First-principles data

amorphous HfO2 with 6.7 OH per nm², reaction O-H* + SnCl4 → O-SnCl3* + HCl, 1.19 nm² cell, gas at 10 Pa | transition-state theory on optB88-vdW//r2SCAN+rVV10 (remark: r2SCAN+rVV10 missed its lab check on sticking probabilities; a lower path may exist; one patch of a glass that a learned potential made; the saddle may be that of another motion) | Arrhenius activation energy Ea with the adsorbed state as initial state, T = 250 °C 1.29 eV | log10 k_fwd (k_fwd in s⁻¹, adsorbed reactant) at 250 °C 1.3 | decadic logarithm of the reverse reaction rate constant, k in s⁻¹, at 250 °C 12.6 | log10 of the reactive sticking coefficient at 250 °C 0.0
amorphous Si3N4 with 4.3 NH2 and 4.3 NH per nm², reaction N-H* + MoO2Cl2 → N-MoO2Cl* + HCl at a full inhibitor layer of HCOOH (bound by HCOOH + NH2* → CHO2* + NH3; 4.3 per nm²), less one molecule per cell,, 1.16 nm² cell, gas at 10 Pa | transition-state theory on rev-vdW-DF2//r2SCAN+rVV10 (remark: not checked against measurements; its edge-sharing tetrahedra may be unusually reactive; one patch of a glass that a learned potential made; the slab has a lower form; with estimated vibrations) | Arrhenius activation energy Ea with the adsorbed state as initial state, T = 400 °C 1.13 eV | log10 k_fwd (k_fwd in s⁻¹, adsorbed reactant) at 400 °C 4.7 | decadic logarithm of the reverse reaction rate constant, k in s⁻¹, at 400 °C 7.3 | −kB d ln k_des/d(1/T) of the gaseous product at 400 °C 0.38 eV | decadic logarithm of the rate constant for release of the gaseous product from the surface in s⁻¹ at 400 °C 11.8 | log10 of the reactive sticking coefficient at 400 °C -5.5
bare Cu(111) surface, reaction [C2H3O2]* + AlMe3 → Me* + [C2H3O2]AlMe2* (AlMe3 = trimethylaluminium) at a full inhibitor layer of acetic acid (bound by AcOH → C2H3O2* + ½ H2; 6.7 per nm²), cell footprint 1.48 nm², gas pressure set to 10 Pa | transition-state theory on r2SCAN+rVV10 (remark: not checked against measurements; from a constrained structure, not a true saddle; the top may be a constrained point on the way into the layer; with estimated vibrations) | Arrhenius activation energy Ea with the adsorbed state as initial state, T = 250 °C 0.17 eV | log10 of the forward prefactor in s⁻¹ at 250 °C, with the adsorbed state as the initial state 11.6 | log10 k_fwd (k_fwd in s⁻¹, adsorbed reactant) at 250 °C 9.9 | decadic logarithm of the reverse reaction rate constant, k in s⁻¹, at 250 °C -1.8 | log10 of the gross forward rate per site in s⁻¹ at 250 °C, not corrected for the reverse reaction 1.1
amorphous SiO2 with 4.1 OH per nm², carrying the product of O-H* + MoCp2H2 → O-MoH(C5H5)2* + H2, reaction MoH(C5H5)2* + H2 → MoH2(C5H5)* + CpH, 1.45 nm² cell, gas at 10 Pa | transition-state theory on rev-vdW-DF2//r2SCAN+rVV10 (remark: not checked against measurements; from a constrained structure, not a true saddle; one patch of a glass that a learned potential made; the precursor's own reaction is doubtful; the slab has a lower form; with estimated vibrations) | Arrhenius activation energy Ea with the adsorbed state as initial state, T = 250 °C 1.86 eV | log10 k_fwd (k_fwd in s⁻¹, adsorbed reactant) at 250 °C -6.5 | log10 of the reactive sticking coefficient at 250 °C -19.1
amorphous Al2O3 with 7.2 OH per nm², reaction O-H* + MoCl5 → O-MoCl4* + HCl at a full inhibitor layer of 1,2,4-triazole (bound by triazole + OH* → C2H2N3* + H2O; 2.7 per nm²), 1.11 nm² cell, gas at 10 Pa | transition-state theory on optB88-vdW//r2SCAN+rVV10 (remark: not checked against measurements; one patch of a glass that a learned potential made; the slab has a lower form; with estimated vibrations) | Arrhenius activation energy Ea with the adsorbed state as initial state, T = 400 °C 1.26 eV | log10 k_fwd (k_fwd in s⁻¹, adsorbed reactant) at 400 °C 3.8 | decadic logarithm of the reverse reaction rate constant, k in s⁻¹, at 400 °C 8.6 | log10 of the reactive sticking coefficient at 400 °C -1.0
bare Mo(110) surface, reaction [C5H7O2]* + Mo(C6H6)2 → [C5H7O2]Mo(C6H6)* + C6H6 at a full inhibitor layer of acetylacetone (enol) (bound by Hacac → C5H7O2* + ½ H2; 3.3 per nm²), cell footprint 1.54 nm², gas pressure set to 10 Pa | transition-state theory on optB88-vdW//r2SCAN+rVV10 (remark: not checked against measurements; from a constrained structure, not a true saddle; the true top may be higher; with estimated vibrations) | Arrhenius activation energy Ea with the adsorbed state as initial state, T = 250 °C 1.38 eV | log10 k_fwd (k_fwd in s⁻¹, adsorbed reactant) at 250 °C -1.5
bare W(110) surface, reaction [S]* + HfCp2Me2 → Me* + [S]Hf(C5H5)2Me* (HfCp2Me2 = bis(cyclopentadienyl)dimethylhafnium) at a full inhibitor layer of butanethiol (bound by BuSH → C4H9* + S* + ½ H2; 2.7 per nm²), cell footprint 1.48 nm², gas pressure set to 10 Pa | transition-state theory on rev-vdW-DF2//r2SCAN+rVV10 (remark: not checked against measurements; from a constrained structure, not a true saddle; with estimated vibrations) | Arrhenius activation energy Ea with the adsorbed state as initial state, T = 250 °C 1.34 eV | log10 k_fwd (k_fwd in s⁻¹, adsorbed reactant) at 250 °C -2.9 | decadic logarithm of the reverse reaction rate constant, k in s⁻¹, at 250 °C 11.0 | log10 of the gross forward rate per site in s⁻¹ at 250 °C, not corrected for the reverse reaction -11.0
bare TiN(100) surface, reaction Zr(NMe2)4 → C8H23N4Zr* + H* (by C-H scission, on the surface's metal atoms; Zr(NMe2)4 = tetrakis(dimethylamido)zirconium), cell footprint 1.16 nm², gas pressure set to 10 Pa | transition-state theory on optB88-vdW//r2SCAN+rVV10 (remark: r2SCAN+rVV10 missed its lab check on sticking probabilities; crowded by its periodic images) | Arrhenius activation energy Ea with the adsorbed state as initial state, T = 250 °C 0.82 eV | log10 k_fwd (k_fwd in s⁻¹, adsorbed reactant) at 250 °C 4.4 | decadic logarithm of the reverse reaction rate constant, k in s⁻¹, at 250 °C 5.9 | log10 of the reactive sticking coefficient at 250 °C 0.0
bare Ru(0001) surface, reaction HfCp2Cl2 → C10H9Cl2Hf* + H* (by C-H scission; HfCp2Cl2 = dichlorobis(cyclopentadienyl)hafnium) at a full inhibitor layer of acetylacetone (enol) (bound by Hacac → C5H7O2* + ½ H2; 2.5 per nm²), less one molecule per cell,, cell footprint 1.57 nm², gas pressure set to 10 Pa | transition-state theory on rev-vdW-DF2//r2SCAN+rVV10 (remark: not checked against measurements; with estimated vibrations) | Arrhenius activation energy Ea with the adsorbed state as initial state, T = 250 °C 0.89 eV | log10 k_fwd (k_fwd in s⁻¹, adsorbed reactant) at 250 °C 4.5 | decadic logarithm of the reverse reaction rate constant, k in s⁻¹, at 250 °C 10.1 | log10 of the reactive sticking coefficient at 250 °C -4.6